Relaxed structures from a DFT study of cleavage through a sheet of interstitial He in the (111) plane of Ir (Fm-3m); 3.91 He per nm² or 1 per 4 primitive cells of the plane, neutral cell, cut between atomic planes 2.22 Å apart

They can include metastable forms, forms that only their symmetry keeps from distorting, and reference structures, such as a clean host or a free molecule. Many lattices were held, and may come from another functional. Learned potentials proposed many of the starting structures, and made any amorphous part.

A slab (1 He and 28 Ir atoms), relaxed in r2SCAN with the first 4 atoms held:
29
Lattice="5.4355 0 0 2.7177 4.7073 0 0 0 25.8" pbc="T T F"
Ir 1.359 0.785 12.907
Ir 4.077 0.785 12.907
Ir 2.718 3.138 12.907
Ir 5.435 3.138 12.907
Ir 1.359 0.785 6.306
Ir 4.076 0.785 6.306
Ir 2.718 3.139 6.306
Ir 5.435 3.139 6.306
Ir 2.718 1.569 8.464
Ir 5.435 1.569 8.464
Ir 4.077 3.924 8.465
Ir 6.794 3.923 8.465
Ir 0 0 10.679
Ir 2.718 0 10.678
Ir 1.359 2.354 10.678
Ir 4.077 2.354 10.678
Ir 2.718 1.569 15.136
Ir 5.435 1.569 15.135
Ir 4.077 3.923 15.135
Ir 6.795 3.922 15.136
Ir 2.718 0 17.349
Ir 1.359 2.353 17.349
Ir 4.077 2.353 17.349
Ir 2.718 4.707 17.349
Ir 1.359 0.784 19.508
Ir 4.077 0.784 19.507
Ir 2.718 3.137 19.507
Ir 5.436 3.137 19.508
He 1.529 1.225 23.328

A periodic cell of the crystal with a sheet of the guest (1 He and 28 Ir atoms), relaxed in r2SCAN:
29
Lattice="5.4355 0 0 2.7177 4.7073 0 -2.7177 -1.5691 15.8594" pbc="T T T"
Ir 2.729 3.064 1.074
Ir 1.384 0.707 1.174
Ir 4.074 0.707 1.174
Ir 5.446 3.152 1.491
Ir 2.729 1.564 3.389
Ir 5.446 1.533 3.508
Ir 4.063 3.927 3.51
Ir 6.83 3.927 3.51
Ir 0.011 -0.008 5.732
Ir 2.729 -0.009 5.697
Ir 1.378 2.34 5.689
Ir 4.079 2.34 5.689
Ir 1.376 0.774 7.927
Ir 4.082 0.774 7.927
Ir 2.729 3.114 7.928
Ir 5.446 3.121 7.923
Ir -1.349 -0.801 10.148
Ir 1.371 -0.801 10.148
Ir 0.011 1.56 10.15
Ir 2.729 1.56 10.166
Ir 0.011 -0.018 12.326
Ir 2.729 -0.017 12.374
Ir 1.372 2.358 12.397
Ir 4.085 2.358 12.397
Ir 1.284 0.74 14.484
Ir 4.173 0.74 14.484
Ir 2.729 3.104 14.684
Ir 5.446 3.113 14.714
He 2.729 0.841 15.843

A periodic cell of the crystal with a sheet of the guest (1 He and 28 Ir atoms), relaxed in r2SCAN:
29
Lattice="5.4355 0 0 2.7177 4.7073 0 -2.7177 -1.5691 15.8377" pbc="T T T"
Ir 1.331 0.804 1.125
Ir 4.059 0.816 1.106
Ir 5.467 3.168 1.257
Ir 2.597 3.172 1.417
Ir 5.391 1.556 3.4
Ir 2.68 1.542 3.464
Ir 4.047 3.926 3.464
Ir 6.74 3.927 3.494
Ir -0.037 0 5.671
Ir 2.678 -0.001 5.696
Ir 1.322 2.346 5.678
Ir 4.044 2.345 5.665
Ir 1.321 0.783 7.906
Ir 4.048 0.788 7.903
Ir 2.691 3.13 7.9
Ir 5.4 3.129 7.903
Ir -1.384 -0.795 10.108
Ir 1.326 -0.795 10.128
Ir -0.036 1.562 10.141
Ir 2.693 1.563 10.137
Ir -0.051 -0.022 12.337
Ir 2.705 -0.022 12.314
Ir 1.331 2.357 12.34
Ir 4.043 2.334 12.413
Ir 1.399 0.725 14.378
Ir 5.399 3.203 14.566
Ir 4.066 0.814 14.711
Ir 2.703 3.153 14.682
He 0.917 1.573 15.824
